transition-state theory on HSE06-D3(BJ)//r2SCAN+rVV10 predicts that the reaction SiH2Cl2(g) → SiHCl2* + H* (dissociative adsorption) at the two atoms of one dimer (bare Si and bare Si) on otherwise Br-passivated Si(001)-2×1 surface (2.36 nm² surface cell) (remark: r2SCAN+rVV10 missed its lab check on barriers) has a log10 of the rate constant of crossing the barrier in s⁻¹ (from the adsorbed state, 800 °C) of 10.4 and a log10 of the rate constant of crossing the barrier in s⁻¹ (from the adsorbed state, 1000 °C) of 10.7. transition-state theory on r2SCAN+rVV10 gives the reaction O-TaCl4* + Si2H6 → O-TaHCl3* + SiH2(SiH3)Cl (ligand swap with a co-reactant; following O-H* + TaCl5 → O-TaCl4* + HCl; the grafted Ta is bonded to one O and one OH of the surface) on hydroxylated α-cristobalite SiO2(101) with 4.9 single silanols per nm² (1.63 nm² surface cell) (remark: not checked against measurements) a log10 of the rate constant of crossing the barrier in s⁻¹ (from the adsorbed state, 300 °C) of 2.4 and a log10 of the rate constant of crossing the barrier in s⁻¹ (from the adsorbed state, 400 °C) of 3.8.